{"formula": "Co5AlCu", "sg": "No. 107", "case": "-0.8% biaxial strain parallel to (001)", "xc": "r2SCAN meta-GGA", "magnetic moment per atom [Bohr magnetons per atom]": 1.15}
{"formula": "Na2VS2F", "sg": "C2/m", "xc": "HSE06 hybrid DFT", "magnetic moment per atom [Bohr magnetons per atom]": 0.00}
{"formula": "K2FeSe2O6", "sg": "No. 166", "xc": "OFR2", "magnetic moment per atom [Bohr magnetons per atom]": 0.36}
{"formula": "Fe2Rh5Si", "sg": "No. 55", "xc": "r2SCAN meta-GGA", "magnetic moment per atom [Bohr magnetons per atom]": 1.23}
{"formula": "ordered CrGaSe0.5S2.5", "sg": "No. 8", "case": "AFM, alternating (001) planes", "xc": "DFT-LDA", "magnetic moment per atom [Bohr magnetons per atom]": 0.00}
{"formula": "Fe2Pt5Zn", "sg": "No. 139", "case": "ferromagnetic order", "xc": "mBEEF", "magnetic moment per atom [Bohr magnetons per atom]": 0.88}
{"formula": "CrHfF6", "sg": "No. 139", "case": "ferromagnetic order", "xc": "LDA+U", "magnetic moment per atom [Bohr magnetons per atom]": 0.50}
{"formula": "RbErS2", "sg": "No. 166", "case": "-2% [1-100] uniaxial strain", "xc": "DFT (PBEsol)", "magnetic moment per atom [Bohr magnetons per atom]": 0.75}
{"formula": "Fe10AlGa5", "sg": "Immm", "xc": "mBEEF", "magnetic moment per atom [Bohr magnetons per atom]": 1.49}
{"formula": "Ta3Ni", "sg": "No. 223", "case": "in the Ta3Pd lattice", "xc": "WC", "magnetic moment per atom [Bohr magnetons per atom]": 0.00}
{"formula": "Mn5Co3B8", "sg": "No. 8", "xc": "DFT (PBEsol)", "magnetic moment per atom [Bohr magnetons per atom]": 0.58}
{"formula": "RuI3", "sg": "No. 162", "xc": "DFT-LDA", "magnetic moment per atom [Bohr magnetons per atom]": 0.00}
{"formula": "Co2IrNi3Ga2", "sg": "No. 115", "case": "+0.75% biaxial strain parallel to (001)", "xc": "r2SCAN+rVV10", "magnetic moment per atom [Bohr magnetons per atom]": 0.59}
{"formula": "Ni4Pt5Cu", "sg": "No. 123", "xc": "DFT (PBEsol)", "magnetic moment per atom [Bohr magnetons per atom]": 0.44}
{"formula": "Rb4NiCo2O6", "sg": "No. 2", "xc": "r2SCAN meta-GGA", "magnetic moment per atom [Bohr magnetons per atom]": 0.00}
{"formula": "LiOsCl6", "sg": "No. 166", "case": "under 1 GPa", "xc": "r2SCAN meta-GGA", "remark": "doubtful: the cells may be in different spin or electronic states, so their differences needn't come from the stated change", "magnetic moment per atom [Bohr magnetons per atom]": 0.38}
{"formula": "Co3CuAl3", "sg": "No. 160", "xc": "DFT (PBEsol)", "magnetic moment per atom [Bohr magnetons per atom]": 0.59}
{"formula": "CaCoS2O8", "sg": "No. 12", "case": "parallel spin configuration", "xc": "DFT (PBEsol)", "magnetic moment per atom [Bohr magnetons per atom]": 0.25}
{"formula": "Co3Au3Sn2", "sg": "P-4m2", "xc": "r2SCAN meta-GGA", "magnetic moment per atom [Bohr magnetons per atom]": 0.66}
{"formula": "NiAsO2", "sg": "No. 1", "case": "ferromagnetic order", "xc": "r2SCAN meta-GGA", "magnetic moment per atom [Bohr magnetons per atom]": 0.25}
{"formula": "Ti3Ni2In3", "sg": "No. 189", "case": "in the Ti3Rh2In3 lattice", "xc": "r2SCAN meta-GGA", "magnetic moment per atom [Bohr magnetons per atom]": 0.28}
{"formula": "Pt3Ni3Cd2", "sg": "No. 47", "xc": "r2SCAN+rVV10", "magnetic moment per atom [Bohr magnetons per atom]": 0.31}
{"formula": "VCo", "sg": "No. 129", "xc": "r2SCAN meta-GGA", "magnetic moment per atom [Bohr magnetons per atom]": 0.57}
{"formula": "BaFeRhO6", "sg": "No. 149", "case": "under 3 GPa", "xc": "HSE06 hybrid DFT", "remark": "doubtful", "magnetic moment per atom [Bohr magnetons per atom]": 0.11}